SevenNet-0 (machine-learned potential) gives ordered SrNa2Se0.5S1.5 [#8] a ΔHf of -1.48 eV/atom.